Simulation summary

formula  symmetry  case  method  remark  result
gas-phase dissociative ionization e⁻ + AlMe2(NH2) → AlMe2⁺ + NH2 + 2 e⁻  -  -  CCSD(T)//ωB97X-D3(BJ)  not checked against measurements  thermochemical onset at 0 K 10.88 eV
IrAl  Pm-3m, #221  slip by 1/2[1-11] on the (110) plane  r²SCAN  not checked against measurements  theoretical shear strength from the maximum slope of the γ-surface slip path, with relaxation only perpendicular to the slip plane 11.40 GPa; generalized stacking fault energy (GSFE) at the end of the slip path, relaxed only normal to the fault plane 1445 mJ/m²
gas-phase reaction Ta((CH3)3CN)(N(CH3)2)3 → Ta(N(CH3)2)3 + (CH3)3CN  -  -  RPBE//PBE0-D3(BJ)  not checked against measurements; a species has a lower, rearranged form  molar reaction enthalpy at 298 K 535.9 kJ mol⁻¹
otherwise clean InP(001) with the (2×4) mixed-dimer reconstruction  -  reaction CH3* + H* → CH4(g) (recombinative desorption) at the two atoms of one dimer (In-CH3 and P-H), in-plane supercell area 2.77 nm²  transition-state theory on HSE06-D3(BJ)//r²SCAN+rVV10  r2SCAN+rVV10 missed its lab check on barriers  log k (base 10, s⁻¹), 400 °C 1.1; log k (base 10, s⁻¹), 550 °C 3.2; log k (base 10, s⁻¹), 700 °C 4.7
amorphous SiO2 with 4.1 F per nm²  -  reaction Mo(CO)6 → Mo(CO)5* + CO, 1.45 nm² cell, gas at 10 Pa  transition-state theory on rev-vdW-DF2//r²SCAN+rVV10  this method missed its lab check on sticking probabilities; one patch of a glass that a learned potential made; the saddle may be that of another motion; the slab has a lower form  Arrhenius Ea of the reaction from the adsorbed state at 250 °C 1.59 eV; log10(k/s⁻¹) from the adsorbed state at 250 °C -0.9; log10 of the reverse rate constant in s⁻¹ at 250 °C 10.9; log10 of the reaction probability per impingement at T = 250 °C -14.3
monoclinic hafnium dioxide  P21/c, #14  hafnium-site lanthanum, N↑ − N↓ equivalent to 3 μB at q = +2 and 2 μB at q = +1  HISS  the same atoms are lower as another defect; such values missed their lab check  effective vibrational energy ħΩ of the charge +2 state along the +2/+1 configuration coordinate 26 meV; relaxation energy in charge state +1, from the equilibrium geometry of charge state +2 1.48 eV; Huang–Rhys factor on the q = +1 potential energy surface, starting from the q = +2 structure 46; effective vibrational energy ħΩ of the charge +1 state along the +2/+1 configuration coordinate 28 meV; PL FWHM (0 K, electron capture, initial charge +2) 0.55 eV
t-phase ZrO2 (space group P42/nmc) with 6.25 cation% Si  -  +3% biaxial strain relative to the polar phase's (111) plane, lowest-energy orientation for this phase, one Zr30Si2O64 SQS cell  LDA  the same calculation in r2SCAN+rVV10 missed its lab check; the tetragonal cell is distorted, and is tetragonal only on average  ⟨ε^S⟩, static relative permittivity 28.8; clamped out-of-plane static dielectric constant, with the fourfold axis tilted about 55° from the normal 22.6; smallest principal component of the clamped static dielectric tensor 21.1; ε2^S (static, ε1^S ≤ ε2^S ≤ ε3^S, principal values) 27.2; greatest principal value of the static relative permittivity tensor at zero strain change 38.2
a-Si2N2O with coverages of 1.7 nm⁻² for NH2, 3.4 nm⁻² for OH and 3.4 nm⁻² for NH  -  etch step (*NH)2(*O)SiF + HF(g) → (*NH)2SiF2 + *OH (HF breaking the Si-O back bond), Si site with initial bond lengths Si–F 1.59 Å, Si–O 1.64 Å, Si–N 1.69 and 1.71 Å, 1.64 Å bond cleaved, 1.18 nm² cell  rev-vdW-DF2//r²SCAN+rVV10  not checked against measurements; its edge-sharing tetrahedra may be unusually reactive; one patch of a glass that a learned potential made; one site of one small amorphous model; the surface is metastable, as it has a lower form  product energy relative to the separated reactants -0.64 eV